Computed values

ωB97M-V/C-PCM//B3LYP-D4 predicts that the cleavage of the Si–O bond by H$_3$PO$_4$ in water for the Si(OSiH$_3$)(OH)F-OSiH$_3$ cluster model of SiO$_2$ (associative pathway, 3 additional explicit waters, etchant concentration 1 mol/L) (remark: this method missed its lab check; a structure keeps a stray imaginary mode) has a Gibbs free energy at 25 °C of adduct intermediate Int1 referenced to the infinitely separated reactants of 33.8 kJ mol⁻¹.